Computed values

With TM, we obtain for C26H18N4Ni (Cmc21) (remark: doubtful) a hole conductivity effective mass (directional harmonic mean) of 4.527 m₀.
Calculations on C6Cl6 (P21/c) (+1% biaxial strain in the (100) plane) with r2SCAN+D3(BJ) yield a hole conductivity effective mass (directional harmonic mean) of 3.098 m₀, an elastic strain energy of 0.136 meV per atom and an average in-plane normal stress (+ tensile, − compressive) of 0.140 GPa.